Calculated properties

LDA gives Ba_Sr in Sr₂Mg₄SnGe₃ [C222] (on 1 of 6 sublattice sites) (remark: doubtful) a density of states within about 0.4 eV of the Fermi energy of 0.206 states/eV per atom.
rev-vdW-DF2 gives O_N (site 1 of 7) in Hf₃Ti₄N₇ [R3m] (x_O = 14.3%) a density of states within about 0.4 eV of the Fermi energy of 0.419 states/eV per atom.
LDA gives UB₂C [R3̄m] a density of states within about 0.4 eV of the Fermi energy of 1.050 states/eV per atom, a spin polarization around the Fermi energy of 23.48 % and a largest single-site spin moment (m_max) of 1.291 μB.
r2SCAN+SOC predicts that neutral Oᵢ in La₄GeP₂Se [P2/m] (simulation box of 32 atoms) has a density of states within about 0.4 eV of the Fermi energy of 0.261 states/eV per atom.
HSEsol gives neutral Srᵢ in Sr₆Mg₂N [Fm3̄m] (simulation box of 36 atoms) a density of states within about 0.4 eV of the Fermi energy of 0.751 states/eV per atom.
r2SCAN predicts that Ni substituting for Zn in La2Rh4ZnGa3 [P-4m2] (1 in 4) has a density of states within about 0.4 eV of the Fermi energy of 0.514 states/eV per atom.
rev-vdW-DF2 gives Cu_Pd (13-fold site) in Pd₃B [Pnma] (on 1 of 24 sublattice sites) a density of states within about 0.4 eV of the Fermi energy of 0.387 states/eV per atom.
r2SCAN+SOC predicts that O_C in Mo₂Ga₂C [P6₃/mmc] (x_O = 25%) (remark: doubtful: the cells may differ in a second way, such as a distortion that only some of them made, so their differences needn't come from the stated change) has a density of states within about 0.4 eV of the Fermi energy of 0.450 states/eV per atom.
PBEsol predicts that Ge substituting for Si (5-fold site) in YIrSi3 [I4mm] (1 in 15) has a density of states within about 0.4 eV of the Fermi energy of 0.298 states/eV per atom.
r2SCAN predicts that ZrTaO₄ [P2₁/c] has a density of states within about 0.4 eV of the Fermi energy of 0.473 states/eV per atom.
WC gives AgSnBi [F4̄3m] a density of states within about 0.4 eV of the Fermi energy of 0.398 states/eV per atom.
OFR2 predicts that neutral Vac_N (next to 4 W) in Ta₂W₃MoN₆ [P3m1] (simulation box of 48 atoms) has a density of states within about 0.4 eV of the Fermi energy of 0.566 states/eV per atom.
AM05 gives Ag_Rh in Sc₄RhNi₂Zn [R3̄m] (on 1 of 4 sublattice sites) a density of states within about 0.4 eV of the Fermi energy of 0.731 states/eV per atom.
PBEsol predicts that Zr₅Si₃N [P6₃/mcm] has a density of states within about 0.4 eV of the Fermi energy of 0.441 states/eV per atom.
r2SCAN+rVV10 gives neutral Se_Ni (4-fold site) in AgNi₅Se₈ [I4̄m2] (simulation box of 28 atoms) a density of states within about 0.4 eV of the Fermi energy of 0.550 states/eV per atom.
HISS predicts that Pd_Au (next to 11 Au and 1 Ti) in TiAu₈ [I4/mmm] (on 1 of 24 sublattice sites) has a density of states within about 0.4 eV of the Fermi energy of 0.449 states/eV per atom.
r2SCAN gives Ag_Ti in alpha-TiCr₂ (x_Ag = 12.5%) a density of states within about 0.4 eV of the Fermi energy of 0.823 states/eV per atom.
vdW-DF-C09 gives Pt8In [I4/mmm] a density of states within about 0.4 eV of the Fermi energy of 0.996 states/eV per atom.
AM05 gives Sr₂Ag₄GaSn₃ [C222] a density of states within about 0.4 eV of the Fermi energy of 0.471 states/eV per atom.
v2-sregTM predicts that neutral Mg_In (next to 1 Al, 4 In and 7 Mg) in Mg₅In₆Al [Immm] (simulation box of 36 atoms) has a density of states within about 0.4 eV of the Fermi energy of 0.407 states/eV per atom.
MS-PBEl gives HfNbZn₂ [P4/mmm] a density of states within about 0.4 eV of the Fermi energy of 0.612 states/eV per atom.
HSEsol predicts that neutral Vac_La in CaLaIr [Pnma] (simulation box of 24 atoms) has a density of states within about 0.4 eV of the Fermi energy of 0.464 states/eV per atom.
r2SCAN predicts that neutral Oᵢ in Ag₁₄InSn [P4/mmm] (simulation box of 32 atoms) has a density of states within about 0.4 eV of the Fermi energy of 0.261 states/eV per atom.
PBEsol predicts that neutral Cᵢ in Ba₂Au₃Zn₄Sn [P4̄m2] (simulation box of 30 atoms) (remark: doubtful: it relaxed to a cell whose proportions differ from the given one's by over 8%) has a density of states within about 0.4 eV of the Fermi energy of 0.433 states/eV per atom.